Computed values

crystal	space group	method	result
Y₄AsS₃	I4/mmm	r²SCAN	occupied S 3p band centre relative to EF -5.47 eV
BiEuLi	Pnma	r2SCAN+rVV10	occupied Bi 6p band centre relative to EF -2.42 eV
Y₆PTe₃S₂	C2/m	r2SCAN+rVV10	occupied Te 5p band centre relative to EF -4.00 eV; S 3p PDOS per atom integrated over occupied states 4.6; occupied S 3p band centre relative to EF -5.51 eV
SnBi₂AgSe₅	Cmc2₁	r2SCAN+rVV10	occupied Sn 5s band centre relative to EF -6.64 eV; Sn 5p PDOS per atom integrated over occupied states 2.0; Se 4p PDOS per atom integrated over occupied states 4.5; occupied Se 4p band centre relative to EF -2.93 eV
Cr₂NpSi₂C	P4/mmm	r²SCAN	occupied Si 3p band centre relative to EF -3.50 eV; C 2p PDOS per atom integrated over occupied states 3.1; occupied C 2p band centre relative to EF -4.23 eV
La₅CS₄	I4/m	r²SCAN	occupied S 3p band centre relative to EF -4.47 eV
Y₄SiAs₂S	P2/m	r²SCAN	occupied As 4p band centre relative to EF -2.48 eV; S 3p PDOS per atom integrated over occupied states 4.8; occupied S 3p band centre relative to EF -4.39 eV
Y₈SbAs₃Te₄	R3̄m	r2SCAN+rVV10	occupied As 4s band centre relative to EF -11.43 eV; As 4p PDOS per atom integrated over occupied states 4.0; occupied As 4p band centre relative to EF -3.35 eV; Te 5s PDOS per atom integrated over occupied states 1.6; occupied Te 5s band centre relative to EF -12.52 eV; Te 5p PDOS per atom integrated over occupied states 4.6